DFT results

## Ba2ZnAl2 (Immm), (010) face, slab thickness = 6.8 Å
r2SCAN results
remark: doubtful: it includes the strain energy of another functional's geometry
surface formation energy: 0.68 J/m^2

## LaAuO (R-3m), (11-20) surface, 8.1 Å film
SCAN+rVV10 results
remark: doubtful: it includes the strain energy of another functional's geometry
surface formation energy: 0.90 J/m^2

## Sr2RuGa3 (P63/mmc), (10-10) surface, 9.9 Å film
PBEsol results
surface formation energy: 0.76 J/m^2

## Ti3Mo2 (R-3m), (0001) face, slab thickness = 9.1 Å
N12 results
remark: doubtful: it includes the strain energy of another functional's geometry
surface formation energy: 2.51 J/m^2

## V4C2PS (P-6m2), (11-20) surface, 4.6 Å film
PBEsol results
surface formation energy: 2.45 J/m^2

## La4Pd2Ag5 (P2/m), (100) surface, 14.8 Å film
r2SCAN+SOC results
remark: doubtful: it includes the strain energy of another functional's geometry
surface formation energy: 0.88 J/m^2

## Nb4Au (C2/m), (001) surface, 5.4 Å film
LDA results
remark: doubtful: it includes the strain energy of another functional's geometry
surface formation energy: 2.48 J/m^2

## TaCu2Al (P4mm), (110) surface, 8.0 Å film
HISS results
remark: doubtful: it includes the strain energy of another functional's geometry
surface formation energy: 2.10 J/m^2

## stage-1 LiC6, (10-10) face, slab thickness = 11.2 Å
LDA results
remark: doubtful: it includes the strain energy of another functional's geometry
surface formation energy: 4.24 J/m^2

## La4Zn2In (R-3m), (10-11) face, slab thickness = 8.9 Å
WC results
remark: doubtful: it includes the strain energy of another functional's geometry
surface formation energy: 1.05 J/m^2

## Ni6BSn2 (Fm-3m), (111) surface, 4.3 Å film
r2SCAN results
surface formation energy: 1.41 J/m^2

## VSiSb (P4/nmm), (100) surface, 8.8 Å film
r2SCAN results
surface formation energy: 1.51 J/m^2